Computed values

1. HfTiRuZn (I4/mmm): HSE theoretical energy band gap 0.00 eV
2. K$_{4}$InI$_{3}$Br$_{2}$ (C2/m, No. 12), uniaxial [010] strain of +2%: SevenNet-l3i5+D3(BJ) (machine-learned potential) atomic volume 40.3 A^3/atom
3. InAlAsSb (Pmm2, No. 25), -3.6% (100) biaxial strain, out-of-plane dimension fixed: GW (G0W0@HSE06) theoretical min. direct gap 1.401 eV
4. BrF$_{5}$ (Cmc2$_{1}$, No. 36), pressure: 3 GPa: r²SCAN+D3(BJ) atomic volume 12.9 A^3/atom
5. Sc$_{3}$Zr (P4/mmm, No. 123): r²SCAN ρλ perpendicular to the c-axis 11.30 10⁻¹⁶ Ω m²
6. TiIrAgCu (F-43m, No. 216): HSE12s theoretical energy band gap 0.00 eV
7. MgIrCuAl (F-43m, No. 216): MS2 DOS near E$_{F}$ (about ±0.2 eV) 0.344 states/eV per atom, mean Fermi speed 8.269 10⁵ m/s
8. Y$_{3}$SeP$_{2}$ (Immm, No. 71): GGA-PBEsol atomic volume 22.3 A^3/atom
9. TaNbMoRh (F-43m, No. 216): GGA-PBEsol (remark: without LO-TO splitting) ω$_{max}$(Γ) 226 cm⁻¹
10. MgCo$_{3}$Al$_{2}$ (P4/mmm, No. 123): r²SCAN bulk resistivity at room temperature 3.7 μΩ cm
11. Na3Li2InO4 (C2): HSE (remark: doubtful) orientationally averaged effective hole mass (harmonic average) 1.584 m_0
12. Y$_{3}$InN (Pm-3m, No. 221), in the Sc$_{3}$InN lattice: r²SCAN (remark: without LO-TO splitting) ω$_{max}$(Γ) 590 cm⁻¹
13. Sn$_{3}$Si$_{5}$GeC$_{3}$ (Cm, No. 8), (001) in-plane biaxial strain of -1.5%: r²SCAN (remark: without LO-TO splitting) ω$_{max}$(Γ) 723 cm⁻¹
14. Ti$_{2}$Co (I4/mmm, No. 139): HSE (remark: without LO-TO splitting) ω$_{max}$(Γ) 336 cm⁻¹
15. YCuZn (Cmcm, No. 63), in the YPdZn lattice: LDA theoretical energy band gap 0.00 eV
16. CuGeBiTe (R3m): LDA enthalpy of formation 0.08 eV per atom